crystal & space group & case & theory & remark & result \\
\hline
rutile germanium(IV) oxide & #136 & vanadium substitutional on germanium, M$_{tot}$ = 0 μ_B at q = +1, M$_{tot}$ = 1 μ_B at q = 0 & HISS & such values missed their lab check & emission width at 0 K (electron capture at charge +1) 0.65 eV \\
baddeleyite-type hafnium(IV) oxide & - & fluorine–titanium complex ($\mathrm{F_{O}}$–$\mathrm{Ti_{Hf}}$), at the O site with 3 Hf neighbors (average distance 2.08 Å), spin moment 0 μB in the +1 charge state and 1 μB in the 0 charge state, with the 0 charge state in a metastable structure & HSE06 & the host also self-traps holes; such values missed their lab check & emission width at 0 K (hole capture at charge 0) 0.56 eV \\
wurtzite aluminium nitride & - & arsenic substitutional on aluminum ($\mathrm{As_{Al}}$), M$_{tot}$ = 1 μ_B at q = -1, M$_{tot}$ = 0 μ_B at q = -2 & HISS & one charge is never the lowest (negative U); such values missed their lab check & emission width at 0 K (hole capture at charge -2) 0.54 eV \\
alpha-quartz silicon(IV) oxide & #154 & germanium–vacancy complex ($\mathrm{Ge_{Si}}$–$\mathrm{V_{O}}$), total magnetic moment 1 μB for q = +1 and 0 μB for q = 0, metastable configuration at q = +1 & HSE06 & one charge is never the lowest (negative U); such values missed their lab check & emission width at 0 K (electron capture at charge +1) 0.76 eV \\
zincblende gallium monoarsenide & - & gallium–hydrogen complex ($\mathrm{Ga_{As}}$–$\mathrm{H_{i}}$), M$_{tot}$ = 1 μ_B at q = 0, M$_{tot}$ = 0 μ_B at q = -1 & HISS & such values missed their lab check & emission width at 0 K (electron capture at charge 0) 0.20 eV; emission width at 0 K (hole capture at charge -1) 0.15 eV \\
diamond cubic Si & Fd-3m & In on Si's site next to interstitial Ni, net spin 1 μB at charge 0 and 0 μB at charge -1, in a metastable form at charge 0 & HSE06 & such values missed their lab check & emission width at 0 K (electron capture at charge 0) 0.12 eV; emission width at 0 K (hole capture at charge -1) 0.11 eV \\
sinoite (disilicon dinitride oxide) & - & copper substitutional on silicon ($\mathrm{Cu_{Si}}$), M$_{tot}$ = 1 μ_B at q = -2, M$_{tot}$ = 0 μ_B at q = -3 & r2SCAN & such values missed their lab check & emission width at 0 K (hole capture at charge -3) 0.51 eV \\
beta-trisilicon tetranitride & #176 & carbon–vacancy complex ($\mathrm{C_{Si}}$–$\mathrm{V_{N}}$), at the N site with 3 Si neighbors (average distance 1.73 Å), spin moment 0 μB in the +1 charge state and 1 μB in the 0 charge state & HISS & such values missed their lab check & emission width at 0 K (electron capture at charge +1) 0.59 eV; emission width at 0 K (hole capture at charge 0) 0.82 eV \\
4H-carborundum & - & sulfur–vacancy complex ($\mathrm{S_{C}}$–$\mathrm{V_{Si}}$), hk configuration, Si(h) and C(k) sites, total magnetic moment 1 μ_B for q = +1 and 2 μ_B for q = 0 & HSE06 & the spin is unsure; may be a broken-symmetry spin state; such values missed their lab check & emission width at 0 K (electron capture at charge +1) 0.30 eV; emission width at 0 K (hole capture at charge 0) 0.39 eV \\
CuAu-I ordered InGaAs2 & P-4m2 & Cr on Ga's site, net spin 3 μB at charge 0 and 4 μB at charge -1 & DD-r2SCAN & such values missed their lab check & emission width at 0 K (hole capture at charge -1) 0.10 eV \\
cubic indium monophosphide & #216 & copper substitutional on indium ($\mathrm{Cu_{In}}$), M$_{tot}$ = 1 μ_B at q = -1, M$_{tot}$ = 0 μ_B at q = -2 & HSE06 & such values missed their lab check & emission width at 0 K (electron capture at charge -1) 0.12 eV; emission width at 0 K (hole capture at charge -2) 0.11 eV \\
wurtzite GaN & P63mc & Zn on Ga's site next to a vacancy of N, net spin 1 μB at charge +1 and 0 μB at charge 0 & HISS & one charge is never the lowest (negative U); such values missed their lab check & emission width at 0 K (electron capture at charge +1) 0.43 eV \\
cubic boron monoarsenide & - & antimony substitutional on boron ($\mathrm{Sb_{B}}$), M$_{tot}$ = 0 μ_B at q = +2, M$_{tot}$ = 1 μ_B at q = +1 & HSE06 & such values missed their lab check & emission width at 0 K (electron capture at charge +2) 0.12 eV; emission width at 0 K (hole capture at charge +1) 0.13 eV \\
beta-gallium sesquioxide & - & beryllium substitutional on gallium ($\mathrm{Be_{Ga}}$), at the Ga site with 4 O neighbors (average distance 1.84 Å), spin moment 1 μB in the 0 charge state and 0 μB in the -1 charge state & HISS & such values missed their lab check & emission width at 0 K (electron capture at charge 0) 0.62 eV \\
C-type yttrium sesquioxide & - & hafnium substitutional on yttrium ($\mathrm{Hf_{Y}}$), at the Y site with 6 O neighbors (average distance 2.28 Å), spin moment 1 μB in the 0 charge state and 0 μB in the -1 charge state, with the 0 charge state in a metastable structure & DD-r2SCAN & a lower electronic state was found; the host also self-traps holes; such values missed their lab check & emission width at 0 K (hole capture at charge -1) 0.46 eV \\
zincblende Si$_{0.5}$Ge$_{0.5}$ & #216 & iridium substitutional on silicon ($\mathrm{Ir_{Si}}$), chemically ordered alloy, total spin moment of 1 μ_B in the 0 charge state and 0 μ_B in the -1 charge state & HSE06 & the same atoms are lower as another defect; the spin is unsure; such values missed their lab check & emission width at 0 K (hole capture at charge -1) 0.12 eV \\